First-principles data

compound	space group	system	theory	remark	result	observed
Mn₆C	P3̄1m, no. 162	-	DFT (r2SCAN)	-	DOS within ~0.2 eV of E_F 1.002 states/eV per atom; arithmetic mean of the Voigt and Reuss shear moduli 156.9 GPa; VRH-averaged elastic modulus E 402.2 GPa; elastic stiffness coefficient c11 513.0 GPa; elastic stiffness coefficient c12 194.0 GPa; elastic stiffness coefficient c13 211.2 GPa	-
VFeCu4	Cmmm	-	DFT (r2SCAN)	doubtful	V/N 12.0 Å³ per atom	-
HfNb₂P	Cmcm, no. 63	external pressure of 20 GPa	DFT (r2SCAN)	-	V/N 15.8 Å³ per atom	-
Ag₃AlGa₂S₆	P31c, no. 159	-	DFT (PBEsol)	-	Poisson's ratio ν_H in the Hill approximation 0.347; polycrystalline P-wave velocity 4.878 km s⁻¹; v_t (polycrystal) 2.359 km s⁻¹; Debye temperature derived from elastic moduli 300.2 K	-
BSe	R3̄m, no. 166	external pressure of 2 GPa	DFT (LDA)	-	average electron effective mass 0.32 mₑ	-
InGaO₃	P6₁, no. 169	-	mTASK	-	calculated E_gap 4.00 eV	InGaO3 (β-Ga2O3 type, C2/m): band gap 3.3 eV (approximate)
Au₉AgIn₂	I4/mmm, no. 139	I4/mmm ordered phase, 56% dissimilar pairs	DFT (PBEsol)	-	V/N 17.5 Å³ per atom	-
Fe₃CoPdCu	P3m1, no. 156	-	hybrid DFT (HSE06)	-	net magnetization 1.83 μB/atom	-
ordered Ta₁.₅Nb₁.₅In	I4mm, no. 107	-	AM05	-	DOS within ~0.2 eV of E_F 0.594 states/eV per atom	-
C₈H₆S₂	P2₁/c, no. 14	[001] axis strained uniaxially by +1.5%	r2SCAN+D3(BJ)	-	calculated E_gap 2.66 eV	-
InCrFCl₂	P4/mmm, no. 123	uud state	DFT (r2SCAN)	-	calculated E_gap 0.00 eV	-
ordered Sn₀.₅Ge₀.₅Se₀.₅Te₀.₅	R3m, no. 160	[0001] axis strained uniaxially by +3%	hybrid DFT (HSE06)	-	calculated E_gap 0.26 eV	-